Task: estimate the HSE06 hybrid DFT result for Cd1 O8 Sr1 Tc2 (I-4).
Answer: sizes of the largest moments within atomic spheres (Tc) 0.42 μB

Task: estimate the HSE06 hybrid DFT result for CuC2O4·3H2O (Pcca).
Answer: sizes of the largest moments within atomic spheres (Cu) 0.80 μB

Experimentally, Ca3 Co1 O6 Rh1 (R-3c) has an ordered moment of 3.7 μB (for Co, along c, ordered trigonal prismatic Co site, neutron diffraction).
Q: What does HSE06 hybrid DFT give for Ca3 Co1 O6 Rh1 (P-1)?
A: The sizes of the largest moments within atomic spheres (Co) is 2.68 μB and the sizes of the largest moments within atomic spheres (Rh) is 0.54 μB.

Task: estimate the HSE06 hybrid DFT result for Ba1 Ca2 Co1 F8 (P2/m).
Answer: sizes of the largest moments within atomic spheres (Co) 2.71 μB